1. Cs2ClF in R-3m: r²SCAN+rVV10 shifted to the HSE06 gap direct absorption onset at α = 1 μm⁻¹ 6.52 eV, calculated offset of the absorption onset above the band gap 0.05 eV, direct absorption onset at α = 10 μm⁻¹ 7.03 eV, linear absorption coefficient (direct transitions, 589 nm) 0.00 per μm, theoretical maximum power conversion efficiency of a 0.5 μm thick solar cell from direct absorption 0.0 %